Calculated properties

* monoclinic Ba2H2BrCl3 (Pm, #6): GW (G0W0@HSE06) computed E_g 7.83 eV
* orthorhombic intermetallic Pd3Au3Cu2 (100) (Immm, #71), film 3.9 angstroms in thickness: DFT-HSE06 computed E_g 0.00 eV